DFT results

the reaction CH3CH2I* → CH3CHI* + H* on Ru(0001) precovered with 2.9 tmm per nm², 1.02 nm² cell, tmm: trimethylenemethane; r2SCAN+rVV10//rev-vdW-DF2 (remark: the same calculation in rev-vdW-DF2 missed its lab check on clean surfaces' barriers; it binds differently on the clean surface; the clean surface's value is doubtful; further bonds break past the saddle); energy of the transition state less that on the clean surface, both relative to the gas: 2.32 eV
elementary step Ir(acac)(CO)2* → Ir(acac)(CO)* + CO* on the iridium (111) surface predosed with 11.2 Al per nm², 1.61 nm² cell, acac: acetylacetonate; harmonic transition-state theory on rev-vdW-DF2 (remark: this method missed its lab check on clean surfaces' barriers; the surface itself rearranges; the search may have missed a lower arrangement of the layer; a lower path, on which other bonds change too, may exist; DFT didn't follow the whole path; may be too fast, as any rise to the separated fragments isn't counted); log10 of the reaction probability per collision from the gas (300 °C): 0.0
In-Ga-Zn oxide (amorphous, 3:1:1 metal atomic ratio), O atom (bonded to 2 In and 1 Ga; to 3 In and 1 Ga without the defect; 2.59 Å from the defect) at an O vacancy with one H 3.6 Å away (charge -1; as H on metal; the missing O was bonded to 3 In; the metals nearest to the vacant site are Ga at 1.7 Å, In at 1.7 Å, In at 2.3 Å, In at 3.1 Å and In at 3.1 Å); r2SCAN meta-GGA (remark: not checked against measurements; a learned potential made the glass; it may ionize in a larger cell; metals trap two of the electrons, and in HSE06 such forms are almost never as stable as charge +1; without the cell's charged background, about 0.2 eV higher per unit of positive charge; with the core hole its sign may differ); initial-state O 1s binding-energy shift (relative to its element's mean in the defect-free film): 0.13 eV; initial-state O 1s binding-energy shift (relative to the same atom without the defect): -0.23 eV
W2N in I41/amd, In migration by the interstitial mechanism; r2SCAN meta-GGA; Bader charge of In (at the transition state): 0.27 e; magnetic moment of In (at the transition state): 0 μB; relaxation volume (at the transition state): 31.7 Å³; shortest In-N distance (at the transition state): 2.37 Å; shortest In-W distance (at the transition state): 2.42 Å
C2H5-covered Al/Cu-terminated η2-CuAl(001) surface (axes b < c < a), supercell area of 1.23 nm²; rev-vdW-DF2; work function (4.1 per nm²): 4.33 eV; mean Bader charge per adsorbate (4.1 per nm²): -0.70 e; work function (4.9 per nm²): 4.46 eV; mean Bader charge per adsorbate (4.9 per nm²): -0.69 e; work function (5.7 per nm²): 4.49 eV; mean Bader charge per adsorbate (5.7 per nm²): -0.68 e
Al vacancy in the near-interface region of SiO2 on polar-face Al0.25Ga0.75N, 0.6 Å into the Al0.25Ga0.75N from interface 1, the metal face, (0001), of Al0.25Ga0.75N against SiO2, at a site bonded to 3 N + 1 O; HSE06 hybrid DFT (remark: one site in one model; a metastable level; a broken-symmetry spin state; this method missed its lab check); vertical level above valence band of Al0.25Ga0.75N (charge 0 to -1): 1.98 eV; relaxation energy after the vertical transition (charge 0 to -1): 0.71 eV; vertical level above valence band of Al0.25Ga0.75N (charge -1 to 0): 0.50 eV; relaxation energy after the vertical transition (charge -1 to 0): 0.78 eV; mass-weighted displacement ΔQ between the charge states (0/-1): 2.6 amu^½ Å
cyclo-CH2CH2CH2CH2CH2CH2CH2CH2 adsorbed on Pt(111); optB88-vdW//rev-vdW-DF2 (remark: the same calculation in rev-vdW-DF2 missed its lab check on binding energies); harmonic free energy of adsorption at 10 Pa (200 °C): 0.21 eV; harmonic free energy of adsorption at 10 Pa (300 °C): 0.47 eV; harmonic free energy of adsorption at 10 Pa (400 °C): 0.72 eV
MgZnSe2 in P-4m2, Sn on Zn's site, an ordered alloy; HSE06 hybrid DFT; zero phonon line (electron capture at charge +2): 1.61 eV; relaxation energy (electron capture at charge +2): 0.57 eV; mean phonon energy (electron capture at charge +2): 26 meV; lower bound on the Huang Rhys factor (electron capture at charge +2): 22.0; classical barrier to nonradiative capture (electron capture at charge +2): 0.47 eV; emission peak if radiative (electron capture at charge +2): 1.04 eV
reaction Ti(N(CH3)2)2Cl2* → Ti(CH3NCH2)(N(CH3)2)Cl2* + H* on Al-terminated Al3Ti(110) precovered with 17.1 Al per nm², supercell area of 1.4 nm²; rev-vdW-DF2 (remark: this method missed its lab check on clean surfaces' barriers; it binds differently on the clean surface); energy of the transition state less that on the clean surface, both relative to the gas: 0.98 eV
Al/V co-substituted Pca2₁ HfO2 (Al on 3.12% of cation sites, V on 3.12% of cation sites), fully relaxed at zero stress, one Hf30AlVO64 special quasirandom structure, uniform switching path that exchanges the polar and spacer layers; DFT-LDA (remark: not checked against measurements); switching barrier: 90.0 meV per formula unit; energy of the reversed state relative to the start, with the dopants left in place: -2.1 meV per formula unit; spontaneous polarization (half the charge switched along c): 52.0 μC/cm²
conversion of adsorbed Rh(acac)3 into adsorbed Rh(acac)2 plus adsorbed acac on Rh(111) covered beforehand with 5.7 CO per nm², 1.57 nm² cell, acac: acetylacetonate; r2SCAN+rVV10//rev-vdW-DF2 (remark: the same calculation in rev-vdW-DF2 missed its lab check on clean surfaces' barriers; the saddle has no imaginary mode on a rigid slab; any barrier to entering the layer is left out; DFT didn't follow the whole path; the slab's lower magnetic state isn't used); energy of the transition state relative to the gas-phase reactant: -1.98 eV
Ge(100)-2×1 with both atoms of every dimer capped by a single H, reaction Ge-H* + AlMe3 → Ge-Me* + AlHMe2 (ligand's swap with surface hydrogen), 1.28 nm² supercell; RPBE//r2SCAN+rVV10 (remark: not checked against measurements); activation barrier (from the adsorbed state): 1.03 eV; transition-state energy (relative to the separated reactants): 1.32 eV; reverse barrier (from the adsorbed products): 0.78 eV; overall barrier (largest rise from any state to a later one, desorption included): 1.32 eV